DFT results

| Compound | Symmetry | Case | Method | Remark | Result |
|---|---|---|---|---|---|
| Mn₂FeO₆ | - | free-standing 2D crystal | DFT-PBEsol | not the ground state | lattice constant a 4.914 Å; mean distance to the nearest neighbour 1.894 Å; height between the outermost atoms 1.921 Å |
| GeSb2S4 | R3m | - | optB88-vdW | - | volume 24.3 Å³/atom |